{"compound": "Cs2AgF4", "space_group": "Cmce", "system": "on the r2SCAN structure", "method": "PBEsol with ACBN0's U's", "calculated electronic band gap [eV]": 0.82, "observed": "Cs2AgF4 (phase not stated): optical gap 2.2 eV (charge-transfer absorption, optical absorption)"}